{"formula": "dissociation of adsorbed IrO(CH₂CHCHCH₂) into adsorbed Ir(CH₂CHCHCH₂) and O on Ir(100)", "xc": "RPBE//rev-vdW-DF2", "remark": "this method puts whole depositions too far uphill", "reaction energy for separately adsorbed reactants and products [eV]": -0.27}
{"formula": "Cl on N's site beside Cl on N's site in free-standing monolayer h-BN", "xc": "r2SCAN+rVV10 + spin-orbit coupling", "remark": "the conduction band edge is a weakly bound state; such values missed their lab check", "(+1/0) defect level below the bottom of the conduction band [eV]": 5.69}
{"formula": "clean monoclinic ZrO₂(1̄11) surface", "case": "surface O atom (bonded to 2 Zr, and to B of the adsorbate; level with the adsorbate-free surface's top heavy atom) beside intact adsorbed BCl3, coverage 0.75 per nm²", "xc": "PBEsol ΔSCF on r2SCAN+rVV10 geometries", "remark": "its lab check passed, but had no case like this", "O 1s core-level binding energy (CLBE, from the surface's pre-adsorption vacuum level, aligned to one measured peak) [eV]": 536.09, "ΔE_B(O 1s) relative to the substrate line [eV]": 0.75}
{"formula": "CuZn", "sg": "Pm-3m", "case": "cleavage on the (100) plane, cut between atomic planes 1.46 Å apart, with Zn outermost on one side and Cu on the other", "xc": "r2SCAN", "broken-bond density [per nm²]": 70.4, "longitudinal stiffness coefficient C_nnnn along the plane normal n [GPa]": 144}
{"formula": "[TeO(C₂O₄)(OH)₃]⁻ + H₂O = [TeO(C₂O₄)(OH)₄]²⁻ + H⁺ (aqueous)", "case": "ligand, in any protonation state: oxalate", "xc": "ωB97M-V/SMD//B3LYP-D4 with 12 explicit outer waters", "remark": "this method missed its lab check; the method's mean absolute error on like measurements is 1.6 log units", "pK_a at 25 °C": 5.2, "ΔG°_rxn(25 °C) [kJ/mol]": 29.7}
{"formula": "fluorinated monoclinic HfO₂(1̄11) surface (18.3 F/nm²)", "case": "surface F atom (bonded to 2 Hf; 3.0 Å below the adsorbate-free surface's top heavy atom) beside intact adsorbed ZrCp(NMe2)3, coverage 0.76 per nm²", "xc": "r2SCAN+rVV10", "remark": "the surface is metastable, as it has a lower form; partly dissociated, with a bond stretched by over 18%; a bond of the surface opens", "minimum F–Hf bond length [Å]": 2.05, "largest bond length d(F–Hf) [Å]": 2.08}
{"formula": "titanium disilicide", "sg": "Fddd", "case": "C54 structure, axes b < a < c, in hydrostatic tension", "xc": "r2SCAN", "lowest acoustic tensor eigenvalue ρv² at 6% average linear strain [GPa]": 59.7, "lowest acoustic tensor eigenvalue ρv² at 8% average linear strain [GPa]": 26.7}
{"formula": "product complex of the gas-phase protolysis Rh(Me-amd)(CO)2 + N2H4 → Rh(NH2NH)(CO)2 + HMe-amd", "case": "singlet; HMe-amd: N,N'-dimethylacetamidine, Me-amd: N,N'-dimethylacetamidinate", "xc": "ωB97M-V//ωB97X-D3(BJ)", "remark": "not checked against measurements", "enthalpy minus the summed enthalpies of the isolated reactants, all at 298 K [kJ/mol]": -19.9}